{"compound": "orthorhombic dicalcium stannide", "method": "DFT-HSE06", "calculated energy gap between occupied and unoccupied states [eV]": 0.024}